1. InGaZnO4 quenched into the amorphous state at 270 K ps⁻¹, O atom (bonded to 4 Zn; 3.75 Å from the defect) at an O vacancy holding two H (charge 0; as two H on metals; the missing O was bonded to 1 In, 1 Ga and 2 Zn; nearest metals Ga at 1.9 Å, Zn at 2.1 Å, Zn at 3.1 Å, In at 3.3 Å and In at 3.4 Å): HSE06 on r2SCAN geometries (remark: such values missed their lab check; a learned potential made the glass; includes a lasting rearrangement of the glass) ¹⁷O quadrupole coupling C_Q (eQV_zz/h) -2.30 MHz